compound	space group	case	method	remark	result	lab value
AgCu4In3	P3m1	-	MACE-MPA-0 (machine-learned potential)	-	C11 71.09 GPa; C12 62.40 GPa; C13 62.92 GPa; C33 102.6 GPa; C44 -33.42 GPa	-
AcCuO6Te	No. 149	-	PBEsol+SOC	-	magnetic moment 0.22 μB per atom	-
Au2PdAg	Fm-3m	-	r2SCAN+SOC	-	near-Fermi-level density of states (DOS, window half-width ≈ 0.2 eV) 0.282 states/eV per atom	-
F3Y	No. 194	at the lattice parameters of PuF3	HSE06	-	calculated lowest direct bandgap 9.373 eV	-
AuCs	No. 221	external pressure of 2 GPa	GGA-PBEsol	-	electron effective mass 0.18 m0	-
MgWSe4	P2/c	-	PET-OMat-S (machine-learned potential)	-	average volume per atom 24.2 A^3/atom	-
Co4Ni2Pd5Pt	No. 1	ordered, space group P1, 25% unlike pairs	HISS	doubtful: it includes the strain energy of another functional's geometry	E_rel (reference: P1 ordering, 40% unlike pairs) -9.296 meV atom⁻¹	-
C10H5FN2	No. 2	-	HSE06+D3(BJ)	-	lowest zone-center optical phonon frequency (negative if imaginary) 43.95 cm^-1	-
L12 Fe3Ga	No. 221	-1.5% uniaxial deformation along [111]	WC	-	near-Fermi-level density of states (DOS, window half-width ≈ 0.2 eV) 0.612 states/eV per atom; Fermi-surface average of vF 2.824 10⁵ m/s; electron spin polarization in an energy window around EF 4.76 %; largest single-site spin moment (m_max) 2.203 μ_B	unstrained Fe3Ga (Fm-3m): ordered moment 1.5 μB (for Fe, 298 K, site A)
CO2	No. 136	external pressure of 4 GPa	CAM-B3LYP	-	calculated band gap Eg 11.65 eV	-
S3Se5Sn3Ta	No. 6	-	rev-vdW-DF2	-	enthalpy of formation -0.52 eV atom⁻¹	-
PdSBr	C2/m	+1.5% biaxial strain in the (001) plane	vdW-DF-cx	-	strain energy 2.346 meV atom⁻¹; mean in-plane normal stress in the tension-positive convention 1.122 GPa	-
BiCa2I	No. 156	-	PET-OMat-S+D3(BJ) (machine-learned potential)	without LO-TO splitting	highest optical phonon frequency at Γ 209 cm^-1	-
Ba2La2O5	No. 14	-	GGA-PBEsol	doubtful	electron effective mass 0.98 m0	-
F2MnO2Zn	No. 65	-	optB88-vdW+U	-	near-Fermi-level density of states (DOS, window half-width ≈ 0.2 eV) 0.533 states/eV per atom; electron spin polarization in an energy window around EF 99.95 %; largest single-site spin moment (m_max) 3.516 μ_B	-
AlF10GaNa4	No. 12	[100], [010] shear strain component = +5.4%	CAM-B3LYP	-	E_onset (α = 10 μm⁻¹) 12.25 eV; 589 nm reflectivity 1.386 %; n at 589 nm 1.267; Im(ñ) at 589 nm 0.000; n at 193 nm 1.292; Im(ñ) at 193 nm 0.000	-
Cd5Li4	No. 139	-	PET-OMat-S (machine-learned potential)	-	bulk modulus 32 GPa	-
GeAs4S7	P-3m1	on the lattice of GeSb4S7	r2SCANh	-	calculated lowest direct bandgap 1.177 eV	-
S3V	No. 2	[100], [010] shear strain component = +1.5%	r2SCAN+D3(BJ)	-	largest single-site spin moment (m_max) 1.127 μ_B; strain energy 0.400 meV atom⁻¹; tangential stress 0.486 GPa	-
MgPSbSn	No. 24	-	r²SCAN	-	electron effective mass 0.12 m0	-
Fe2KSe2	No. 139	-	GGA-PBEsol	-	enthalpy of formation -0.49 eV atom⁻¹	-
CoCu8Ti7	No. 25	+1.5% uniaxial deformation along [001]	GGA-PBEsol	-	near-Fermi-level density of states (DOS, window half-width ≈ 0.4 eV) 0.671 states/eV per atom; strain energy 0.829 meV atom⁻¹; σ_uniaxial (tensile > 0) 1.406 GPa	-
HfSn4S4Se6	P3m1	+1% biaxial strain in the (0001) plane	HSE06+D3(BJ)	-	calculated band gap Eg 1.32 eV	-
CuMnSi4V10	No. 121	-	BEEF-vdW	-	average volume per atom 12.7 A^3/atom	-
Hf2NiSi4Ta	No. 25	-	GGA-PBEsol	-	near-Fermi-level density of states (DOS, window half-width ≈ 0.2 eV) 0.535 states/eV per atom	-
B4TaW2	No. 71	[100], [010] shear strain component = +2.25%	r²SCAN	doubtful: the differences between the cells may be largely numerical noise or rounding	589 nm reflectivity 68.35 %; n at 589 nm 2.764; Im(ñ) at 589 nm 4.557; n at 193 nm 2.181; Im(ñ) at 193 nm 2.267	-
Te3Ti	No. 123	(110)-plane biaxial strain: +1%	GGA-PBEsol	-	near-Fermi-level density of states (DOS, window half-width ≈ 0.2 eV) 0.974 states/eV per atom; Fermi-surface average of vF 4.308 10⁵ m/s; electron spin polarization in an energy window around EF 64.14 %; largest single-site spin moment (m_max) 1.504 μ_B; strain energy 2.407 meV atom⁻¹; mean in-plane normal stress in the tension-positive convention 1.462 GPa	-
CdSeTe2Zn2	No. 156	+1.5% uniaxial deformation along [11-20]	WC	-	strain energy 1.012 meV atom⁻¹; σ_uniaxial (tensile > 0) 0.765 GPa	-
Ba3PbO4	Cmmm	-	revM11	-	calculated lowest direct bandgap 8.091 eV	-
STaTe3Ti	No. 156	-	optB86b-vdW	-	near-Fermi-level density of states (DOS, window half-width ≈ 0.2 eV) 0.686 states/eV per atom	-
AsKNaRb	No. 186	at the lattice parameters of RbKNaSb	SOGGA	-	Hill-averaged shear modulus GH 5.12 GPa; polycrystalline Young's modulus (Hill) 12.67 GPa; C11 16.38 GPa; C12 6.66 GPa; C13 5.25 GPa; C33 8.95 GPa	-
GePbSn2	No. 187	(10-10)-plane biaxial strain: -1.6%	r²SCAN	-	calculated band gap Eg 0.00 eV	-